Simulation summary

Task: estimate the r²SCAN result for Rb2TeF8 (Imm2).
Answer: zz component of the Rb electric-field-gradient tensor in its principal axis system -6.52 ×10²¹ V/m², Rb-site field-gradient asymmetry parameter 0.56, magnitude of e²qQ/h at the Rb site 21.1 MHz, highest Rb NQR frequency 11.1 MHz, zz component of the Te electric-field-gradient tensor in its principal axis system 5.01 ×10²¹ V/m² and Te-site field-gradient asymmetry parameter 0.61